Simulation summary

Compound & Case & Functional & Remark & Common logarithm of the reaction probability per surface collision from the gas phase at 300 °C, layer blocking not included \\
\hline
reaction HCl* → Cl* + H* on Si-terminated tetragonal MoSi2(112) precovered with 3.2 Cl per nm² & 1.24 nm² cell & harmonic transition-state theory on r2SCAN+rVV10//rev-vdW-DF2 & the same calculation in rev-vdW-DF2 missed its lab check on clean surfaces' barriers; any barrier to entering the layer is left out & -1.5 \\